DFT results

Cu5HF4 [R-3m]
functional: PBEsol
density of states within about 0.2 eV of the Fermi energy: 0.350 states/eV per atom